Simulation summary

Crystal; Symmetry; Method; Formation energy [eV/atom]
KScSe2; P4/mbm; MS1; -1.40
Mg3Ga3Si2SbO14; P321; HSE06; -2.35